Calculated properties

Crystal  Case  Theory  Remark  Molecular adsorption energy (negative if bound) [eV]
amorphous Si3N4 with 4.3 NH2 and 4.3 NH per nm²  pyridine adsorbed, 1.16 nm² cell  HSE06-D3(BJ)//r²SCAN+rVV10  not checked against measurements; one patch of a glass that a learned potential made; the slab has a lower form  -0.72
amorphous SiO2 with 4.1 OH per nm²  HfCl4 adsorbed, 1.45 nm² cell  ωB97M-V//r²SCAN+rVV10  not checked against measurements; one patch of a glass that a learned potential made; the slab has a lower form  -1.44
amorphous HfO2 with 6.7 OH per nm²  tetrakis(ethylmethylamido)hafnium adsorbed on a full inhibitor layer of bis(dimethylamino)dimethylsilane (bound by SiMe2(NMe2)2 + H* → SiC4H12N* + C2H7N; 1.7 per nm²), less one molecule per cell,, 1.19 nm² cell  HSE06-D3(BJ)//r²SCAN+rVV10  not checked against measurements; crowded by its periodic images; one patch of a glass that a learned potential made  -1.75
clean W(110)  tricarbonyl(trimethylenemethane)ruthenium adsorbed on a full inhibitor layer of acetic acid (bound by AcOH → C2H3O2* + ½ H2; 7.4 per nm²), less one molecule per cell,, 1.48 nm² of surface per supercell  optB88-vdW//r²SCAN+rVV10  not checked against measurements  -0.41
clean Co(0001)  tetrakis(dimethylamido)hafnium adsorbed on a full inhibitor layer of acetic acid (bound by AcOH → C2H3O2* + ½ H2; 6.8 per nm²), 1.47 nm² of surface per supercell  r²SCAN+rVV10  not checked against measurements  -0.47
amorphous Al$_2$O$_3$ surface bearing 7.2 OH groups per nm²  MoOCl4 adsorbed on a full inhibitor layer of ethanol (bound by EtOH + OH* → C2H5O* + H2O; 5.4 per nm²), 1.11 nm² of surface per supercell  r²SCAN+rVV10  not checked against measurements; one patch of a glass that a learned potential made; the slab has a lower form  -0.52
Cl-passivated Si(100)-2×1 with each dimer atom bonded to one Cl  (tert-butyl)phosphine adsorbed, 1.18 nm² of surface per supercell  optB88-vdW//r²SCAN+rVV10  not checked against measurements  -0.39
amorphous Ta$_2$O$_5$ surface bearing 4.7 OH groups per nm²  bis(ethylcyclopentadienyl)ruthenium adsorbed on a full inhibitor layer of (dimethylamino)trimethylsilane (bound by SiMe3(NMe2) + H* → SiC3H9* + C2H7N; 3.9 per nm²), 1.27 nm² of surface per supercell  optB88-vdW//r²SCAN+rVV10  not checked against measurements; crowded by its periodic images; one patch of a glass that a learned potential made; the slab has a lower form  -1.10